Relaxed structures from a DFT study of interstitial O at the (114)[1-10] symmetric tilt grain boundary in C11b MoSi2

They can include metastable forms and reference structures, such as a clean host or a free molecule. Learned potentials proposed many of the starting structures, and made any amorphous part.

A slab (Mo48OSi96, net moment 0.8 μB), relaxed in r2SCAN with the first 24 atoms held:
145
Lattice="6.792 -5.9819 0 6.792 5.9819 0 0 0 35.92" pbc="T T F"
Si 2.052 0.13 16.226
Si 6.58 0.13 16.226
Si 11.108 0.13 16.226
Si 6.548 -2.53 16.537
Si 4.284 3.452 16.537
Si 8.812 3.452 16.537
Mo 6.553 -5.111 17.121
Mo 4.289 0.871 17.121
Mo 8.817 0.871 17.121
Si 4.532 -1.551 17.494
Si 9.06 -1.551 17.494
Si 6.796 4.431 17.494
Si 7.612 -3.339 18.455
Si 5.348 2.643 18.455
Si 9.876 2.643 18.455
Mo 2.321 -0.945 18.718
Mo 6.849 -0.945 18.718
Mo 11.377 -0.945 18.718
Si 2.659 1.523 19.21
Si 7.187 1.523 19.21
Si 11.715 1.523 19.21
Si 4.719 -1.729 19.872
Si 9.247 -1.729 19.872
Si 6.983 4.253 19.872
Si 4.022 -2.664 6.495
Si 8.549 -2.664 6.495
Si 6.286 3.318 6.495
Mo 2.046 0.941 6.883
Mo 6.574 0.942 6.883
Mo 11.102 0.941 6.883
Si 1.989 -1.564 7.261
Si 6.517 -1.564 7.261
Si 11.045 -1.564 7.262
Si 6.567 -4.23 7.659
Si 4.303 1.752 7.659
Si 8.831 1.751 7.659
Mo 4.311 -0.801 8.266
Mo 8.839 -0.801 8.266
Mo 6.575 5.181 8.266
Si 4.335 -3.384 8.798
Si 8.863 -3.384 8.798
Si 6.599 2.598 8.798
Si 2.05 0.057 9.235
Si 6.578 0.057 9.235
Si 11.106 0.057 9.235
Mo 6.578 -2.504 9.714
Mo 4.314 3.478 9.714
Mo 8.842 3.478 9.714
Si 6.58 -5.055 10.209
Si 4.316 0.927 10.209
Si 8.844 0.927 10.209
Si 4.318 -1.641 10.687
Si 8.846 -1.641 10.687
Si 6.582 4.341 10.687
Mo 2.05 1.774 11.224
Mo 6.578 1.774 11.224
Mo 11.106 1.774 11.224
Si 2.053 -0.785 11.706
Si 6.58 -0.785 11.706
Si 11.108 -0.785 11.707
Si 6.58 -3.359 12.182
Si 4.316 2.623 12.182
Si 8.844 2.623 12.182
Mo 4.315 0.063 12.678
Mo 8.843 0.063 12.678
Mo 13.371 0.063 12.678
Si 4.314 -2.508 13.21
Si 8.842 -2.508 13.21
Si 6.578 3.474 13.21
Si 2.051 0.905 13.679
Si 6.579 0.905 13.679
Si 11.107 0.905 13.679
Mo 2.054 -1.634 14.178
Mo 6.582 -1.634 14.178
Mo 11.11 -1.634 14.178
Si 6.581 -4.227 14.678
Si 4.317 1.755 14.678
Si 8.845 1.755 14.678
Si 4.311 -0.773 15.113
Si 8.839 -0.773 15.113
Si 6.575 5.209 15.113
Mo 4.327 -3.341 15.626
Mo 8.855 -3.341 15.626
Mo 6.59 2.64 15.626
Mo 7.046 -5.198 20.282
Mo 4.782 0.783 20.282
Mo 9.309 0.784 20.281
Si 6.972 -2.633 20.783
Si 4.707 3.346 20.775
Si 9.234 3.35 20.785
Si 2.487 -0.047 21.238
Si 7.016 -0.044 21.24
Si 11.544 -0.049 21.231
Mo 4.738 -3.475 21.73
Mo 9.267 -3.475 21.732
Mo 7.001 2.509 21.736
Si 4.745 -0.904 22.274
Si 9.27 -0.902 22.272
Si 7.011 5.085 22.282
Si 7.005 -4.331 22.718
Si 4.739 1.646 22.711
Si 9.264 1.651 22.715
Mo 2.486 -1.77 23.215
Mo 7.013 -1.77 23.209
Mo 11.54 -1.777 23.2
Si 2.479 0.787 23.744
Si 7.008 0.791 23.75
Si 11.535 0.79 23.723
Si 4.75 -2.626 24.195
Si 9.266 -2.628 24.199
Si 7.017 3.355 24.206
Mo 0.22 -0.057 24.695
Mo 4.748 -0.063 24.691
Mo 9.267 -0.055 24.685
Si 7.012 -3.477 25.243
Si 4.743 2.49 25.216
Si 9.276 2.523 25.244
Si 11.546 -0.947 25.617
Si 2.469 -0.889 25.727
Si 7.015 -0.906 25.725
Mo 2.476 1.645 26.193
Mo 11.531 1.635 26.16
Mo 7.016 1.654 26.221
Si 4.731 -1.803 26.667
Si 9.267 -1.776 26.674
Si 7.014 4.233 26.692
Si 4.774 0.734 27.119
Si 9.305 0.784 27.126
Si 7.014 -5.115 27.268
Mo 6.997 -2.587 27.631
Mo 4.722 3.318 27.596
Mo 9.294 3.357 27.674
Si 11.514 -0.188 27.933
Si 2.436 -0.088 28.255
Si 6.988 -0.117 28.27
Si 4.787 -3.499 28.718
Si 9.208 -3.365 28.651
Si 6.876 2.742 28.722
Mo 4.74 -0.932 29.013
Mo 9.331 -0.823 29.077
Mo 6.891 5.176 29.12
Si 4.402 1.436 29.399
Si 8.742 1.504 29.381
Si 11.321 0.384 30.174
O 12.801 -0.161 30.73
